Computed values

Calculations on Ca2Ag3AlSn4 (space group C222) with DFT-PBEsol yield a DOS within ~0.4 eV of EF of 0.222 states/eV per atom.
With MACE-MPA-0 (machine-learned potential), we obtain for Na substituting for Hf in Hf2Ge (space group I4/mcm) (1 in 16) a substitution energy of 2.88 eV.
Calculations on HfZrCN (space group P3m1) with r2SCAN+SOC yield a DOS within ~0.4 eV of EF of 0.237 states/eV per atom.
With MACE-MPA-0 (machine-learned potential), we obtain for a (11-20)-oriented SrBiO3 surface (space group R-3) (6.1 Å slab) a surface energy per unit area of 0.52 J m-2.
With DFT-r2SCAN, we obtain for CaPb2 (space group Pnma) an average volume per atom of 30.9 Å^3/atom.
With DFT-r2SCAN, we obtain for a (110)-oriented EuHg surface (space group Pm-3m) (5.4 Å slab) a net spin moment of 3.75 μB/atom.
With DFT-r2SCAN, we obtain for a neutral Sb-on-In antisite (next to 1 As and 3 N) in In4NAs2Sb (space group R3m) (32-atom cell) an average outward breathing displacement of the defect's nearest neighbours of 0.093 angstrom and a displacement d_max of the most displaced host atom of 0.175 angstrom.
With DFT-PBEsol, we obtain for a neutral Zn vacancy (site 6 of 7) in Zn7S2Se5 (space group Cm) (42-atom cell) (remark: doubtful: the moment doesn't fit the electron count, so bands are partly filled on this k-mesh) a total spin magnetic moment of the cell of 0.755 μ_B and a maximum spin magnetic moment on a single atom of 0.085 μ_B.
Calculations on zinc-site manganese (6-fold site) in Zn2Mo3O8 (space group P63mc) (sublattice concentration 1/4) with r2SCAN0 yield a total spin magnetic moment of the cell of 5 μ_B and a maximum spin magnetic moment on a single atom of 4.415 μ_B.
With DFT-r2SCAN, we obtain for the (11-20) surface of KICl2 (space group P63/mmc) (10.0 Å film) a valence band maximum below the vacuum level of 6.17 eV.
With DFT (LDA), we obtain for a (110)-oriented AgInSn surface (space group F-43m) (11.7 Å slab) (remark: doubtful: it includes the strain energy of another functional's geometry) a surface energy per unit area of 0.74 J m-2.
With DFT-r2SCAN, we obtain for Ta2TiNb3W8Cr2 (space group Pm) a DOS within ~0.4 eV of EF of 0.731 states/eV per atom and an alloy formation enthalpy from the R-3m parent compounds TaNb2W4Cr and TaTi2W4Cr of -1.650 meV atom⁻¹.
Calculations on a (10-10)-oriented CoAl3 surface (space group P-3m1) (14.6 Å slab) with DFT-PBEsol yield a surface energy per unit area of 0.96 J m-2.
With DFT-HSE06, we obtain for Mn substituting for Co in CoNiCuSi (space group F-43m) (1 in 8) (remark: doubtful: it includes the strain energy of another functional's geometry) a substitution energy of 0.80 eV.
With DFT-r2SCAN, we obtain for a neutral Sc-on-Ag antisite in La2ScAg (space group P4mm) (32-atom cell) a DOS within ~0.4 eV of EF of 1.371 states/eV per atom.
Calculations on neutral antisite rhodium on the gallium sublattice (site 1 of 3) in HfRh4Ga3 (space group P4/mmm) (32-atom supercell) with DFT-HSE06 yield a DOS within ~0.4 eV of EF of 0.291 states/eV per atom.